Simulation summary

[r²SCAN] ScAl2InO6 (space group R3) (remark: doubtful: it includes the strain energy of another functional's geometry): energy of mixing from ScIn3O6 and ScAl3O6 in the R3 structure = 11.82 meV/atom